## conversion of SiI* to I* + Si* on a δ-Ni2Si(100) slab terminated by its Ni layer (bulk axes b < a < c)
harmonic transition-state theory on rev-vdW-DF2 results
remark: this method missed its lab check on barriers; a bond is so stretched that an adsorbate may be little more than its pieces
log10 of the forward rate constant in s⁻¹ at 200 °C: 10.4
log10 of the forward rate constant in s⁻¹ at 300 °C: 10.7
log10 of the forward rate constant in s⁻¹ at 400 °C: 10.9

## hafnium zirconium oxide HfZrO4 (P-1), Pb substitutional on Hf, alloy with ordered site occupancies
DFT-r2SCAN results
nearest-neighbor Pb-O distance (charge state 0): 2.11 angstrom
off-center distance of the Pb dopant, charge state 0: 0.05 angstrom
nearest-neighbor Pb-O distance (charge state -2): 2.24 angstrom
off-center distance of the Pb dopant, charge state -2: 0.12 angstrom